{"compound": "tetragonal Ti₂PdZn", "space_group": "I4/mmm, No. 139", "system": "point defect Mg_{Ti}, 1 in 18", "method": "DFT (PBEsol)", "density of states within about 0.4 eV of the Fermi energy [states/eV per atom]": 1.100}
{"compound": "tetragonal YPtZnAl₂", "space_group": "I4mm, No. 107", "method": "DFT (PBEsol)", "density of states within about 0.4 eV of the Fermi energy [states/eV per atom]": 0.503}
{"compound": "monoclinic YbAu₄", "space_group": "C2/m, No. 12", "system": "point defect Cd_{Au}, 1 in 24", "method": "HSE12", "density of states within about 0.4 eV of the Fermi energy [states/eV per atom]": 0.263}
{"compound": "tetragonal MgSc₂Ni", "space_group": "P4/mmm, No. 123", "system": "point defect Sc_{Ni}⁰, 32-atom cell", "method": "HSE06 hybrid DFT", "density of states within about 0.4 eV of the Fermi energy [states/eV per atom]": 0.554}
{"compound": "BaPt2Cd4", "space_group": "P42/mnm", "system": "Hg substituting for Cd, 1 in 16", "method": "r²SCAN+D3(BJ)", "density of states within about 0.4 eV of the Fermi energy [states/eV per atom]": 0.344}
{"compound": "cubic CaRhP", "space_group": "P2₁3, No. 198", "system": "point defect S_{P}, 1 in 8", "method": "r2SCAN meta-GGA", "density of states within about 0.4 eV of the Fermi energy [states/eV per atom]": 0.296}
{"compound": "orthorhombic ordered Ta₅Ge₂.₅Si₀.₅", "space_group": "F222, No. 22", "system": "point defect Zr_{Ta} (4-fold site), 1 in 20", "method": "r²SCAN+D3(BJ)", "density of states within about 0.4 eV of the Fermi energy [states/eV per atom]": 0.313}
{"compound": "tetragonal ScFe₄Ga₄Al₄", "space_group": "I4/mmm, No. 139", "system": "point defect V_{Fe}⁰, 26-atom cell", "method": "HSE06 hybrid DFT", "density of states within about 0.4 eV of the Fermi energy [states/eV per atom]": 0.301, "spin polarization P close to the Fermi level [%]": -26.01, "total magnetic moment per cell [μ_B]": 15.84, "maximum local spin moment [μ_B]": 2.626}
{"compound": "rock-salt TaC", "space_group": "Fm-3m", "system": "Ca substituting for Ta, 1 in 27", "method": "DFT (PBEsol)", "density of states within about 0.4 eV of the Fermi energy [states/eV per atom]": 0.295}
{"compound": "cubic Hf₂Rh₆C", "space_group": "Fm3̄m, No. 225", "method": "HSE06 hybrid DFT", "density of states within about 0.4 eV of the Fermi energy [states/eV per atom]": 0.439}
{"compound": "Fe3Co4", "space_group": "I4/mmm", "method": "r²SCAN+rVV10", "density of states within about 0.4 eV of the Fermi energy [states/eV per atom]": 0.408, "spin polarization P close to the Fermi level [%]": -36.30, "maximum local spin moment [μ_B]": 3.073}
{"compound": "cubic NbCo₅", "space_group": "F4̄3m, No. 216", "method": "DFT-LDA", "density of states within about 0.4 eV of the Fermi energy [states/eV per atom]": 1.508, "spin polarization P close to the Fermi level [%]": -57.55, "maximum local spin moment [μ_B]": 1.517}
{"compound": "tetragonal CaLa₅S₈", "space_group": "I4̄, No. 82", "system": "point defect Ca_{La}⁰ (site 1 of 2), 28-atom cell", "method": "optPBE-vdW", "density of states within about 0.4 eV of the Fermi energy [states/eV per atom]": 0.616}
{"compound": "tetragonal CoAl₄", "space_group": "I4/mmm, No. 139", "method": "optB86b-vdW", "density of states within about 0.4 eV of the Fermi energy [states/eV per atom]": 0.443}
{"compound": "VCo8", "space_group": "I4/mmm", "system": "neutral Co vacancy (next to 11 Co and 1 V), 27-atom cell", "method": "r²SCAN+rVV10", "remark": "doubtful", "density of states within about 0.4 eV of the Fermi energy [states/eV per atom]": 0.787, "spin polarization P close to the Fermi level [%]": -59.25, "total magnetic moment per cell [μ_B]": 33.42, "maximum local spin moment [μ_B]": 1.826}
{"compound": "tetragonal CaPt₂O₄", "space_group": "P4₂/mmc, No. 131", "system": "point defect V_{Pt}⁰, 28-atom cell", "method": "r2SCAN meta-GGA", "density of states within about 0.4 eV of the Fermi energy [states/eV per atom]": 0.689}
{"compound": "Ta5Si3", "space_group": "Fmmm", "system": "Bi substituting for Si (9-fold site), 1 in 12", "method": "MS-PBEl", "density of states within about 0.4 eV of the Fermi energy [states/eV per atom]": 0.406}
{"compound": "hexagonal Mg₃Pd₂Ag₃", "space_group": "P6̄2m, No. 189", "system": "point defect V_{Mg}⁰, 24-atom cell", "method": "HISS", "density of states within about 0.4 eV of the Fermi energy [states/eV per atom]": 0.259}
{"compound": "TiMoSe2Te2", "space_group": "P3m1", "system": "I substituting for Te (next to 3 Mo), 25% I", "method": "optB88-vdW", "density of states within about 0.4 eV of the Fermi energy [states/eV per atom]": 0.662}
{"compound": "orthorhombic Sc₃RuGa₂Al₂Zn", "space_group": "Amm2, No. 38", "method": "vdW-DF", "density of states within about 0.4 eV of the Fermi energy [states/eV per atom]": 0.706}
{"compound": "monoclinic Au₃Ag₂Zn₂", "space_group": "C2/m, No. 12", "system": "point defect Cu_{Zn}, 1 in 8", "method": "HSE06 hybrid DFT", "density of states within about 0.4 eV of the Fermi energy [states/eV per atom]": 0.215}
{"compound": "BaMn2PAs", "space_group": "I4mm", "method": "DFT (PBEsol)", "remark": "doubtful: the cells may be in different spin or electronic states, so their differences needn't come from the stated change", "density of states within about 0.4 eV of the Fermi energy [states/eV per atom]": 0.702}
{"compound": "monoclinic In₂B₂As₃Sb", "space_group": "Cm, No. 8", "system": "point defect In_{Sb}⁰, 48-atom cell", "method": "r2SCAN meta-GGA", "density of states within about 0.4 eV of the Fermi energy [states/eV per atom]": 0.128}
{"compound": "cubic Zr₆In₂N", "space_group": "Fm3̄m, No. 225", "method": "HSE06 hybrid DFT", "density of states within about 0.4 eV of the Fermi energy [states/eV per atom]": 0.803}